Computed values

Crystal & Case & Theory & IAO-derived charge on the barium atom [e] & Total IAO charge on the malonate ligand [e] & Mean IAO partial charge on the H₂O ligands [e] & IAO fragment charge of the hydroxido ligand [e] & q$_{IAO}$(most positive H) [e] \\
\hline
[Ba(C$_3$H$_2$O$_4$)(OH)(H$_2$O)$_5$]− in water & distorted capped trigonal prismatic, singlet, ligand bound by 1 carboxyl O; ligand, in any protonation state: malonate & ωB97M-V/SMD//B3LYP-D4 with no outer waters & 1.84 & -1.74 & -0.03 & -0.97 & 0.422 \\